{"formula": "VWCN", "sg": "P3m1, trigonal", "case": "-0.8% uniaxial strain along [11-20]", "xc": "r²SCAN", "remark": "doubtful: the differences between the cells may be largely numerical noise or rounding", "directionally averaged bare plasma frequency [eV]": 1.945, "ρ × λ (directional average) [10⁻¹⁶ Ω m²]": 41.76}
{"formula": "1T-NiTe2", "sg": "P-3m1", "xc": "r²SCAN", "remark": "doubtful", "directionally averaged bare plasma frequency [eV]": 4.654, "ħω_p,ab [eV]": 4.740}
{"formula": "NbMo2", "sg": "Fd-3m, cubic", "xc": "GGA-PBEsol", "directionally averaged bare plasma frequency [eV]": 3.616, "ρ × λ (directional average) [10⁻¹⁶ Ω m²]": 8.697, "polycrystalline Poisson's ratio ν (Hill average)": 0.420, "longitudinal sound velocity vl (polycrystalline) [km/s]": 5.556, "transverse acoustic velocity vT in polycrystalline form [km/s]": 2.064, "Debye characteristic temperature from elastic data [K]": 272.7}
{"formula": "HfMoCo4", "sg": "F-43m, cubic", "xc": "GGA-PBEsol", "directionally averaged bare plasma frequency [eV]": 2.958, "ρ × λ (directional average) [10⁻¹⁶ Ω m²]": 9.696, "polycrystalline Poisson's ratio ν (Hill average)": 0.300, "longitudinal sound velocity vl (polycrystalline) [km/s]": 5.957, "transverse acoustic velocity vT in polycrystalline form [km/s]": 3.181, "Debye characteristic temperature from elastic data [K]": 458.8}
{"formula": "Sc3Ru2Ir", "sg": "P4/mmm, tetragonal", "xc": "GGA-PBEsol", "remark": "doubtful", "directionally averaged bare plasma frequency [eV]": 6.525, "ħω_p,ab [eV]": 6.572}
{"formula": "TaCuRhZn", "sg": "I-4m2, tetragonal", "xc": "r²SCAN", "remark": "doubtful", "directionally averaged bare plasma frequency [eV]": 3.036, "ħω_p,ab [eV]": 3.102, "ρ × λ (directional average) [10⁻¹⁶ Ω m²]": 12.48, "basal-plane ρλ [10⁻¹⁶ Ω m²]": 11.41}
{"formula": "CaZnGe", "sg": "F-43m", "xc": "GGA-PBEsol", "remark": "doubtful", "directionally averaged bare plasma frequency [eV]": 1.877}
{"formula": "Ta2VCN2", "sg": "Cm, monoclinic", "case": "on the lattice of Ta2NbCN2", "xc": "r²SCAN", "remark": "doubtful", "directionally averaged bare plasma frequency [eV]": 3.390}
{"formula": "WMo5", "sg": "C2/m, monoclinic", "xc": "GGA-PBEsol", "directionally averaged bare plasma frequency [eV]": 8.256, "ρ × λ (directional average) [10⁻¹⁶ Ω m²]": 6.463}
{"formula": "ZrPtGe", "sg": "P63mc", "xc": "r²SCAN", "remark": "doubtful", "directionally averaged bare plasma frequency [eV]": 1.984, "ħω_p,ab [eV]": 2.190, "Drude plasma energy ħω_p along the c axis [eV]": 1.490}
{"formula": "AgLaSn", "sg": "I4/mmm, tetragonal", "xc": "GGA-PBEsol", "directionally averaged bare plasma frequency [eV]": 2.910, "ħω_p,ab [eV]": 2.666, "Drude plasma energy ħω_p along the c axis [eV]": 3.346, "ρ × λ (directional average) [10⁻¹⁶ Ω m²]": 17.73, "basal-plane ρλ [10⁻¹⁶ Ω m²]": 21.82, "(ρλ)_c [10⁻¹⁶ Ω m²]": 12.90}
{"formula": "MgLaNiSi2", "sg": "I-4m2", "case": "on the lattice of MgLaPdSi2", "xc": "r²SCAN", "remark": "doubtful", "directionally averaged bare plasma frequency [eV]": 3.564, "ħω_p,ab [eV]": 3.746}
{"formula": "WPt2", "sg": "I4/mmm", "xc": "GGA-PBEsol", "directionally averaged bare plasma frequency [eV]": 2.435, "ħω_p,ab [eV]": 2.640, "Drude plasma energy ħω_p along the c axis [eV]": 1.962, "ρ × λ (directional average) [10⁻¹⁶ Ω m²]": 31.94, "basal-plane ρλ [10⁻¹⁶ Ω m²]": 28.91, "(ρλ)_c [10⁻¹⁶ Ω m²]": 40.41}
{"formula": "PtIr2Cu", "sg": "P4/mmm, tetragonal", "xc": "r²SCAN", "directionally averaged bare plasma frequency [eV]": 7.062, "ħω_p,ab [eV]": 7.420, "Drude plasma energy ħω_p along the c axis [eV]": 6.284, "ρ × λ (directional average) [10⁻¹⁶ Ω m²]": 5.658, "basal-plane ρλ [10⁻¹⁶ Ω m²]": 5.233, "(ρλ)_c [10⁻¹⁶ Ω m²]": 6.758}
{"formula": "ZrNiCu4", "sg": "F-43m, cubic", "case": "on the lattice of ZrAuCu4", "xc": "r²SCAN", "remark": "doubtful: two programs disagree under PBEsol", "directionally averaged bare plasma frequency [eV]": 2.369, "ρ × λ (directional average) [10⁻¹⁶ Ω m²]": 33.60}
{"formula": "Hf2Au3Zn", "sg": "P4mm, tetragonal", "xc": "GGA-PBEsol", "directionally averaged bare plasma frequency [eV]": 3.807, "ħω_p,ab [eV]": 4.073, "Drude plasma energy ħω_p along the c axis [eV]": 3.211, "ρ × λ (directional average) [10⁻¹⁶ Ω m²]": 13.23, "basal-plane ρλ [10⁻¹⁶ Ω m²]": 11.56, "(ρλ)_c [10⁻¹⁶ Ω m²]": 18.62}
{"formula": "Hf3BN", "sg": "R3m", "xc": "r²SCAN", "directionally averaged bare plasma frequency [eV]": 3.428, "ħω_p,ab [eV]": 3.498, "Drude plasma energy ħω_p along the c axis [eV]": 3.283, "ρ × λ (directional average) [10⁻¹⁶ Ω m²]": 15.66, "basal-plane ρλ [10⁻¹⁶ Ω m²]": 15.11, "(ρλ)_c [10⁻¹⁶ Ω m²]": 16.89}
{"formula": "AlNiCu", "sg": "Imma, orthorhombic", "xc": "GGA-PBEsol", "remark": "doubtful: two programs disagree under PBEsol", "directionally averaged bare plasma frequency [eV]": 4.494}
{"formula": "LaScIn4", "sg": "P6/mmm, hexagonal", "xc": "r²SCAN", "directionally averaged bare plasma frequency [eV]": 2.989, "ħω_p,ab [eV]": 3.092, "ρ × λ (directional average) [10⁻¹⁶ Ω m²]": 26.02, "basal-plane ρλ [10⁻¹⁶ Ω m²]": 27.32, "(ρλ)_c [10⁻¹⁶ Ω m²]": 23.77}
{"formula": "ScZrRuZn", "sg": "F-43m, cubic", "xc": "GGA-PBEsol", "directionally averaged bare plasma frequency [eV]": 4.106, "ρ × λ (directional average) [10⁻¹⁶ Ω m²]": 11.61, "polycrystalline Poisson's ratio ν (Hill average)": 0.365, "longitudinal sound velocity vl (polycrystalline) [km/s]": 5.110, "transverse acoustic velocity vT in polycrystalline form [km/s]": 2.357, "Debye characteristic temperature from elastic data [K]": 306.6}
{"formula": "Pd5Cu", "sg": "P-62m, hexagonal", "xc": "GGA-PBEsol", "directionally averaged bare plasma frequency [eV]": 4.194, "ħω_p,ab [eV]": 4.324, "Drude plasma energy ħω_p along the c axis [eV]": 3.921, "ρ × λ (directional average) [10⁻¹⁶ Ω m²]": 7.286, "basal-plane ρλ [10⁻¹⁶ Ω m²]": 7.266, "(ρλ)_c [10⁻¹⁶ Ω m²]": 7.326}
{"formula": "BaNa2La", "sg": "P4/mmm, tetragonal", "xc": "GGA-PBEsol", "directionally averaged bare plasma frequency [eV]": 3.081, "ħω_p,ab [eV]": 3.491, "Drude plasma energy ħω_p along the c axis [eV]": 2.028, "ρ × λ (directional average) [10⁻¹⁶ Ω m²]": 17.94, "basal-plane ρλ [10⁻¹⁶ Ω m²]": 14.35, "(ρλ)_c [10⁻¹⁶ Ω m²]": 35.92}
{"formula": "MgIn2", "sg": "R32, rhombohedral", "xc": "GGA-PBEsol", "directionally averaged bare plasma frequency [eV]": 8.823, "ħω_p,ab [eV]": 8.768, "Drude plasma energy ħω_p along the c axis [eV]": 8.932, "ρ × λ (directional average) [10⁻¹⁶ Ω m²]": 8.204, "basal-plane ρλ [10⁻¹⁶ Ω m²]": 8.378, "(ρλ)_c [10⁻¹⁶ Ω m²]": 7.877}
{"formula": "LaY2NO2", "sg": "P-3m1, trigonal", "case": "on the lattice of LaSc2NO2", "xc": "GGA-PBEsol", "directionally averaged bare plasma frequency [eV]": 5.139, "ħω_p,ab [eV]": 5.298, "Drude plasma energy ħω_p along the c axis [eV]": 4.806, "ρ × λ (directional average) [10⁻¹⁶ Ω m²]": 14.93, "basal-plane ρλ [10⁻¹⁶ Ω m²]": 13.81, "(ρλ)_c [10⁻¹⁶ Ω m²]": 17.81}
{"formula": "In2GaTe2Se", "sg": "P-3m1, trigonal", "case": "-1.5% biaxial strain in the (11-20) plane", "xc": "r²SCAN", "directionally averaged bare plasma frequency [eV]": 5.894, "ρ × λ (directional average) [10⁻¹⁶ Ω m²]": 13.46, "strain-induced change in total energy [meV/atom]": 2.914, "direction-averaged in-plane stress σip (positive for tension) [GPa]": -1.228}
{"formula": "Hf3CO2", "sg": "I4/mmm, tetragonal", "xc": "r²SCAN", "remark": "doubtful: two programs disagree under PBEsol", "directionally averaged bare plasma frequency [eV]": 6.559, "Drude plasma energy ħω_p along the c axis [eV]": 3.889, "ρ × λ (directional average) [10⁻¹⁶ Ω m²]": 9.461, "basal-plane ρλ [10⁻¹⁶ Ω m²]": 7.563, "(ρλ)_c [10⁻¹⁶ Ω m²]": 19.00}
{"formula": "Ti2GeN", "sg": "R-3m, rhombohedral", "xc": "r2SCAN+D3(BJ)-ATM", "directionally averaged bare plasma frequency [eV]": 5.351, "ħω_p,ab [eV]": 5.841, "Drude plasma energy ħω_p along the c axis [eV]": 4.201, "ρ × λ (directional average) [10⁻¹⁶ Ω m²]": 10.13, "basal-plane ρλ [10⁻¹⁶ Ω m²]": 8.637, "(ρλ)_c [10⁻¹⁶ Ω m²]": 15.49}
{"formula": "Pt5Rh", "sg": "P-62m", "xc": "r²SCAN", "directionally averaged bare plasma frequency [eV]": 6.847, "Drude plasma energy ħω_p along the c axis [eV]": 5.542, "ρ × λ (directional average) [10⁻¹⁶ Ω m²]": 4.822, "basal-plane ρλ [10⁻¹⁶ Ω m²]": 4.240, "(ρλ)_c [10⁻¹⁶ Ω m²]": 6.644}
{"formula": "Ta2WCN2", "sg": "Cm, monoclinic", "xc": "GGA-PBEsol", "remark": "doubtful", "directionally averaged bare plasma frequency [eV]": 1.700}
{"formula": "InNi2Si2", "sg": "I4/mmm, tetragonal", "xc": "GGA-PBEsol", "directionally averaged bare plasma frequency [eV]": 6.460, "ħω_p,ab [eV]": 6.508, "Drude plasma energy ħω_p along the c axis [eV]": 6.364, "ρ × λ (directional average) [10⁻¹⁶ Ω m²]": 8.491, "basal-plane ρλ [10⁻¹⁶ Ω m²]": 8.273, "(ρλ)_c [10⁻¹⁶ Ω m²]": 8.962}
{"formula": "SrCu3Ag2", "sg": "P6/mmm, hexagonal", "xc": "r²SCAN", "directionally averaged bare plasma frequency [eV]": 5.811, "ħω_p,ab [eV]": 4.649, "Drude plasma energy ħω_p along the c axis [eV]": 7.621, "ρ × λ (directional average) [10⁻¹⁶ Ω m²]": 12.29, "basal-plane ρλ [10⁻¹⁶ Ω m²]": 17.11, "(ρλ)_c [10⁻¹⁶ Ω m²]": 7.868}
{"formula": "SrCdIn2Ge", "sg": "I4mm, tetragonal", "xc": "GGA-PBEsol", "directionally averaged bare plasma frequency [eV]": 3.791, "ħω_p,ab [eV]": 4.163, "Drude plasma energy ħω_p along the c axis [eV]": 2.908, "ρ × λ (directional average) [10⁻¹⁶ Ω m²]": 26.32, "basal-plane ρλ [10⁻¹⁶ Ω m²]": 22.92, "(ρλ)_c [10⁻¹⁶ Ω m²]": 37.40}